Simulation summary

When TiGe2O6 (C2, No. 5) is calculated with SCAN (remark: doubtful: it includes the strain energy of another functional's geometry), the E_mix (ref. GeO2 and TiO2, both P3221) is -1.029 meV per atom.